{"formula": "ZnCdGe2P2As2", "sg": "C2", "xc": "HSE", "mixing energy relative to CdGePAs and ZnGePAs in the C2 structure [meV per atom]": 9.746}